DFT results

Task: estimate the PBEsol on r2SCAN geometries result for the recoil ejection of F from the surface of hydroxylated monoclinic HfO2(-111), with 2.3 terminal OH and 2.3 bridging OH per nm², then modified (OH replaced by F: 3.1 per nm²) (kick along the outward normal to the F atom, which has 2 F-Hf bonds to the surface and lies 1.11 Å below the highest atom, 1.31 nm² cell at 0 K) (remark: not checked against measurements).
Answer: neutral F removal energy at frozen geometry 7.65 eV